Simulation summary

AM05 gives neutral O at an interstitial site in monoclinic RuCuZn$_{2}$ [C2/m] (36-atom cell, μ$_{i}$ = μ$_{i}$(pure element)) (remark: doubtful: it includes the strain energy of another functional's geometry) an E$_{form}$ of -0.4 eV.